crystal	case	functional	thermopower S with 1e+18 carriers/cm³ at 600 K [μV K⁻¹]	thermopower S with 1e+19 carriers/cm³ at 600 K [μV K⁻¹]	thermopower S with 1e+20 carriers/cm³ at 600 K [μV K⁻¹]	thermopower S with 1e+21 carriers/cm³ at 600 K [μV K⁻¹]
monoclinic Ba₂BiO₆Ta	holes	r2SCAN + spin-orbit coupling	595	398	213	83